Simulation summary

Calculations on IrRh2NiAl4 (R-3m, rhombohedral) with PBEsol yield a formation enthalpy of -0.91 eV atom⁻¹. Calculations on TiCu3AgAl (Amm2, orthorhombic) with PBEsol yield a formation enthalpy of -0.15 eV atom⁻¹. With rVV10, we obtain for HfZrTaSe6 (Cm, monoclinic) a formation enthalpy of -1.08 eV atom⁻¹. Calculations on Zn3Cd5SeTe7 (Pmm2, orthorhombic) with WC (remark: doubtful: it includes the strain energy of another functional's geometry) yield a formation enthalpy of -0.39 eV atom⁻¹.